Formula & Space group & Case & Functional & Remark & Result \\
\hline
α-cristobalite SiO$_{2}$(101) slab with 4.9 single Si–OH groups per square nanometer of surface & - & reaction O-SiH2(NEt2)* + OH → O-SiH2(NEtCHMe)* + H2O (hydrogen abstraction by a radical; following O-H* + SiH2(NEt2)2 → O-SiH2(NEt2)* + HNEt2; the grafted Si is bonded to one O of the surface), in-plane supercell area of 1.63 nm² & r2SCAN+rVV10 & not checked against measurements & reaction energy (from the separated reactants to the separated products) -1.15 eV; reaction energy (from the separated reactants to the adsorbed products, before desorption) -1.40 eV; desorption energy of the gaseous product 0.25 eV \\
zinc-blende CdTe & - & silver substituting for cadmium, overall spin moment 1 μB when the defect charge is 0, 0 μB when it is -1 & HSE06 hybrid DFT & such barriers missed their lab check, and real ones can be far lower & Marcus capture barrier (hole capture at charge -1) 0.02 eV \\
an O vacancy with added H near the interface of amorphous HfO2 on amorphous SiO2 & - & 1.5 Å into the amorphous SiO2 from interface 1 & HSE06 hybrid DFT & one site in one model; the passivant doesn't stay bonded at the defect; its depth differs with its charge & net spin moment (charge state +3) 0.00 μB; length of the H atom's shortest bond, to O (charge state +3) 0.965 Å; intrinsic atomic orbital (IAO) charge of the H atom (charge state +3) 0.42 e \\
the transition state of the gas-phase oxidative addition RhCl3 + H2O → RhH(OH)Cl3 & - & triplet path & ωB97X-D3(BJ) & - & O-H distance (breaking bond) 1.68 Å; O-H Mayer bond order (breaking bond) 0.17; Rh-O distance (forming bond) 1.95 Å; Rh-O Mayer bond order (forming bond) 0.83; Rh-H distance (forming bond) 1.53 Å; Rh-H Mayer bond order (forming bond) 0.74 \\
asymmetric 61.9° grain boundary (1 -5 5)/(-7 -1 1) (Σ17) in bcc Ta & - & - & LAK + Landauer transport & the same calculation in r2SCAN missed its lab check; may depend on the cell's size; may not be converged & specific resistance 0.825 fΩ m²; mean electron reflection probability (incident from the (1 -5 5) grain) 57.0 %; mean electron reflection probability (incident from the (-7 -1 1) grain) 58.4 %; Landauer conductance per area 0.6992 ×10¹⁵ S/m² \\
Ir incorporated at one Si lattice site in the surface plane of NiSi(010) with mixed Ni–Si termination & - & shortest axis b, longest axis c & r2SCAN+rVV10 on rescaled rev-vdW-DF2 geometries & the same calculation in rev-vdW-DF2 missed its lab check on pure metals; a host atom moved far off its site & substitution energy (Ir taken from solid Ir, Si returned to solid Si) 1.39 eV; segregation energy (from the like site 5.0 Å deep, negative if this site is favored) -1.07 eV \\
β-Si3N4(0001) with 6.0 NH2 and 6.0 NH per nm² & - & band of the symmetric N-H stretch of NH2 bonded to Si (one mode per cell) at the reacting site before the step N-HfCl3* + N2H4 → N-HfCl2(NHNH2)* + HCl (earlier: HfCl4 binds at N-H and loses Cl as HCl), 1.5 nm² cell & r2SCAN+rVV10 & such values missed their lab check in r2SCAN+rVV10 & harmonic wavenumber 3549 cm-1; anharmonic wavenumber (Morse estimate) 3392 cm-1; harmonic wavenumber with D in place of H 2568 cm-1 \\
reaction Mo((CH3)3CN)2Cl2* → Mo((CH3)3CN)2Cl* + Cl* on Mo(110) precovered with 5.7 CH3 per nm² & - & in-plane cell area 1.75 nm² & rev-vdW-DF2 & this method missed its lab check on clean surfaces' barriers; a ligand has nearly left the adsorbed molecule; the saddle has no imaginary mode on a rigid slab & activation barrier from the adsorbed reactant 0.22 eV \\
beta-Ga$_{2}$O$_{3}$ & C2/m & bismuth substituting for gallium, at the Ga site with 6 O neighbors (average distance 2.00 Å), spin moment 1 μB in the +1 charge state and 0 μB in the 0 charge state & r2SCAN meta-GGA & such energies were too low in their lab check & vertical emission energy if radiative (electron capture at charge +1) 0.82 eV; vertical photoionization energy (electron release from charge 0) 2.56 eV \\
Ag_4 cluster on the hydroxylated (-111) surface of monoclinic HfO$_{2}$ with 2.3 nm⁻² terminal OH and 2.3 nm⁻² bridging OH & - & lowest-energy structure found, unreacted with the surface & HSE06+D3(BJ)//r2SCAN+rVV10 & the same calculation in r2SCAN+rVV10 missed its lab check & binding energy per atom against isolated adatoms (positive if bound) 1.02 eV; binding energy per atom against free atoms (positive if bound) 1.75 eV; energy to split into adsorbed clusters of 2 and 2 atoms 0.56 eV \\
periclase (MgO) & - & sodium substituting for magnesium next to nitrogen substituting for oxygen, charge +4, Cs symmetry, local vibrational mode: the highest of 3 & r2SCAN meta-GGA & - & share of the mode's kinetic energy (on the defect's N) 0.69; share of the mode's kinetic energy (on an O 1.43 Å from the defect's N, the higher in share of 2 such) 0.11; share of the mode's kinetic energy (on an O 1.43 Å from the defect's N, the lower in share of 2 such) 0.11; share of the mode's kinetic energy (on an O 1.47 Å from the defect's N) 0.07; angle of the motion from a ⟨111⟩ direction (for the defect's N) 5 degrees \\
GaAs(110) surface without adsorbates & - & reaction AsH2C(CH3)3(g) → AsHC(CH3)3* + H* (dissociative adsorption; AsHC(CH3)3 goes to the Ga atom and H to the As atom) at two bonded surface atoms (bare Ga and bare As), A = 1.35 nm² per surface cell & ωB97M-V//r2SCAN+rVV10 & not checked against measurements & adsorption energy before reaction (negative if bound) -1.05 eV; reaction energy (from the separated reactants to the product) -0.85 eV \\
metathesis reaction AlF$_{3}$ + SiH(CH$_{3}$)$_{3}$ → AlHF$_{2}$ + SiF(CH$_{3}$)$_{3}$ in the gas phase & - & - & r2SCAN-D4//ωB97X-D3(BJ) & not checked against measurements & reaction enthalpy at 298 K 11.8 kJ/mol \\
bare Ge(100), with buckled dimers (p(2×2)) & - & band of the N-C stretch of CH2 bonded to C and N (2 modes per cell) at the reacting site after the step Hf(NEtMe)4 → Hf(NEtMe)3* + NEtMe*, 1.3 nm² cell & r2SCAN+rVV10 & not checked against measurements; the product may have lower forms & infrared intensity (per cell, field normal to the surface) 5.4 km/mol \\
2H-AlN & - & zirconium substituting for aluminum next to carbon substituting for nitrogen, charge -1, spin 1/2, about Cs symmetry, nucleus: Zr with 4 N at 2.09 to 2.78 Å and 1 C at 2.14 Å, part of the defect and with the most spin & HSE06 hybrid DFT & hardly checked against measurements for such a metal; the orbital term is left out, and may be large; the isotropic part lacks core polarization & axial ⁹¹Zr hyperfine coupling b (A∥ = a + 2b) -13.1 MHz \\
Ga_Si defect near the interface of Si$_{3}$N$_{4}$ with the polar faces of GaN & - & interface 1 between GaN (Ga face, (0001)) and amorphous Si$_{3}$N$_{4}$, 1.7 Å into the Si$_{3}$N$_{4}$, 4 N nearest neighbours & HISS & one site in one model; the same calculation in HSE06 missed its lab check & transition level above valence band of GaN (0/-1) 1.30 eV \\
the reaction 13 Al(CH3)3(g) + 5/2 [NiCl2]2(g) → Ni5Al3(s) + 10 Al(CH3)2Cl(g) + 19 CH3(g) & - & - & r2SCAN+rVV10//rev-vdW-DF2 & this method missed its lab check, putting depositions too far uphill & electronic reaction energy 11.48 eV; reaction free energy with each gas at 1 bar (200 °C) 1.97 eV; reaction free energy with each gas at 1 bar (300 °C) 0.30 eV; reaction free energy with each gas at 1 bar (400 °C) -1.34 eV \\
splitting of surface-bound MoCl$_{5}$ into adsorbed MoCl$_{4}$ and one chlorine adatom on the silicon-terminated (110) face of Mo$_{3}$Si precovered with 14.8 hydrogen atoms per square nanometer & - & in-plane cell area 1.35 nm² & rev-vdW-DF2 & this method missed its lab check on clean surfaces' barriers; the layer rearranges into a higher form than its reference, and a lower one may exist; a lower path, on which other bonds change too, may exist & activation barrier from the adsorbed reactant 0.37 eV; energy of the transition state less that on the clean surface, both relative to the gas 0.68 eV \\
amorphous 2:3:1 indium-gallium-zinc oxide & - & O atom (bonded to 3 Ga; to 3 Ga and 1 Zn without the defect; 2.23 Å from the defect) at an O vacancy (charge 0; the missing O was bonded to 3 In and 1 Ga; nearest metals In at 1.7 Å, In at 2.3 Å, Ga at 2.5 Å, Ga at 2.8 Å and In at 2.8 Å) & r2SCAN meta-GGA & such values missed their lab check; a learned potential made the glass; the sign means little, as η is near 1 & quadrupole coupling C_Q of ¹⁷O 5.10 MHz; field-gradient asymmetry η 0.98 \\
BAs & F-43m & stretched along [210], otherwise unconstrained & RPBE & not checked against measurements & engineering tensile strain at the peak stress 22.5 % \\
clean Rh(100) surface after uptake of 10.5 F atoms/nm² & - & removal of one surface atom as RhF3(g), surface area of 1.15 nm² per cell & rev-vdW-DF2//r2SCAN+rVV10 & not checked against measurements; an upper bound & removal energy (at the easiest site found, with any ligands taken from the surface) 4.24 eV \\
TaCl$_{5}$ on clean Pd(111) & - & 0.95 intact molecules per nm² & rev-vdW-DF2 & - & shortest bond from adsorbate Ta to surface Pd 2.62 Å \\
Si$_{3}$H$_{8}$* dissociating to SiH$_{3}$SiHSiH$_{3}$* + H* on Co/Si-terminated CoSi(100) at 2.6 acac/nm² & - & 1.56 nm² cell, acac: acetylacetonate & harmonic transition-state theory on r2SCAN+rVV10//rev-vdW-DF2 & the same calculation in rev-vdW-DF2 missed its lab check on clean surfaces' barriers; an adsorbate has partly split; it may split as it lands; the slab's lower magnetic state isn't used & log10 of the forward rate constant in s⁻¹ (200 °C) 11.0; log10 of the forward rate constant in s⁻¹ (300 °C) 11.4; log10 of the forward rate constant in s⁻¹ (400 °C) 11.7 \\
gas-phase ligand exchange MoCp2Cl2 + Si2H6 → MoHCp2Cl + SiH3SiH2Cl & - & - & transition-state theory with Eckart tunneling on ωB97M-V//ωB97X-D3(BJ) & not checked against measurements & log10 of the rate constant in cm³ molecule⁻¹ s⁻¹ (100 °C, high-pressure limit) -33.1; log10 of the rate constant in cm³ molecule⁻¹ s⁻¹ (200 °C, high-pressure limit) -29.3; log10 of the rate constant in cm³ molecule⁻¹ s⁻¹ (300 °C, high-pressure limit) -26.9; log10 of the rate constant in cm³ molecule⁻¹ s⁻¹ (400 °C, high-pressure limit) -25.1 \\
Co & Fm-3m & Ti_Co-O_i pair, 108-site supercell, 3.96 Å separation, 1 shared host neighbour, O coordinated by 6 Co, antiparallel moments & r2SCAN meta-GGA & - & magnetic moment of Ti 0.73 μB; magnetic moment of O 0.17 μB \\
WN & Pm-3m & interstitial B, most stable site, B next to 6 W & r2SCAN meta-GGA & rough, from a coarse k-mesh & relaxation volume 5.3 Å³ \\
a Si dangling bond (backed by two Si and one O) near the interface of HfSiO4 on Si(001) & - & 0.6 Å into the Si from interface 2, the lower (001) face of Si against HfSiO4, total charge 0, reaction: Si• + H2 → Si-H + H & HSE06 hybrid DFT & one path at one site in one model; this method missed its lab check & reaction energy from separated reactants to separated products 1.04 eV \\
amorphous 3:2:1 indium-gallium-zinc oxide & - & O atom (neighbours In at 2.13 Å (which has 5 O), In at 2.29 Å (5 O), In at 2.32 Å (6 O), In at 2.33 Å (5 O); 2.4 Å from the defect) at an O vacancy (charge 0; the missing O was bonded to 3 In; nearest metals In at 1.9 Å, In at 1.9 Å, In at 2.5 Å, In at 3.0 Å and Ga at 3.4 Å) & r2SCAN with a full core hole & such values missed their lab check; a learned potential made the glass & shift of the onset of the O K-edge absorption (relative to the same atom without the defect) -0.32 eV; shift of the centroid of the O K-edge absorption (relative to the same atom without the defect) -0.34 eV \\
bare GaN(10-10) surface & - & ordered monolayer of the phosphonic acid C8H19O3P (R-PO(OH)2 → RPO3H* + H*, R = octyl, H* on a surface anion) & optB88-vdW on rev-vdW-DF2 geometries & this kind of calculation missed its lab check; at one density or more, protons moved, so the layer isn't quite the equation's product & packing density with the lowest energy per molecule (out of 2.43, 3.04 and 4.06) 3.04 molecules/nm² \\
splitting of surface-bound NbCl$_{5}$ into adsorbed NbCl$_{4}$ and one chlorine adatom on the silicon-terminated (10-12) face of NbSi$_{2}$ precovered with 16.9 niobium atoms per square nanometer & - & in-plane cell area 1.53 nm² & optB88-vdW//rev-vdW-DF2 & the same calculation in rev-vdW-DF2 missed its lab check on clean surfaces' barriers; the surface itself rearranges; counts from the reactant's rearranged layer; the top may be too high, as its layer is in a higher form than the reactant's; the layer is metastable; only an estimate, as no saddle converged & energy of the transition state relative to the gas-phase reactant -6.64 eV \\
InGaZnO4 (R3m) with Pb on 11.1% of the Ga sites (1.4×10²¹ cm⁻³) & - & crystal with Ga and Zn in separate layers, periodic array of neutral dopants, at the undoped r2SCAN lattice, no spin-orbit coupling & HSE06 on r2SCAN geometries & not checked against measurements & calculated mean energy of the majority-spin Pb s level in the gap (above the valence band edge) 2.00 eV; calculated bottom of the majority-spin Pb s level in the gap (above the valence band edge) 1.93 eV; calculated top of the majority-spin Pb s level in the gap (above the valence band edge) 2.08 eV; filling of the majority-spin Pb s level in the gap 100 %; share on Pb of the majority-spin Pb s level in the gap 36 % \\
thermal ALD TiSi$_{2}$ from Ti(CH$_{3}$)Cl$_{3}$ + Si$_{2}$H$_{6}$ (in that order) on Si/Ti-terminated C54-TiSi$_{2}$(131), a < b < c convention & - & doses: 10 Pa for 2 s then 100 Pa for 10 s, with 5 s purges & a mean-field microkinetic model on r2SCAN+rVV10//rev-vdW-DF2 (worse than guessing on published processes) & this model missed its lab check; growth from the precursor alone may be false; the model has no sink for the precursor's carbon, so any that stays limits growth; saturation is unsure, as dense layers rebuild the surface; no growth of TiSi2, with solid C favoured; that may be false, as this functional puts deposition too far uphill; the outcome rests on a by-product's vapour pressure, which is very unsure & net Si growth per cycle (200 °C) 0.00 atoms/nm²; net Ti growth per cycle (200 °C) 0.00 atoms/nm² \\